compound, case, functional, remark, thermodynamic energy threshold E_thr at 0 K [eV]
process CHF2CF2CH2F(g) + e⁻ → CHF2CFCH2F(g) + F⁺(g) + 2e⁻, "parent molecule: 1,1,2,2,3-pentafluoropropane", PBE0-D3(BJ)//ωB97X-D3(BJ), -, 22.27
gas-phase dissociative ionization e⁻ + SnCl3(NEt2) → SnCl2(NEt2) + Cl⁺ + 2 e⁻, -, r2SCAN-D4//ωB97X-D3(BJ), not checked against measurements, 16.17
gas-phase dissociative electron attachment e⁻ + Al(SiMe3)Cl → Al(SiMe3) + Cl⁻, -, B2GP-PLYP-D3(BJ)//ωB97X-D3(BJ), not checked against measurements, 0.52
gas-phase dissociative electron attachment e⁻ + Zr(tBu)Cl3 → ZrCl3⁻ + tBu, -, r2SCAN-D4//ωB97X-D3(BJ), not checked against measurements; a ground state's spin is unsure, 1.14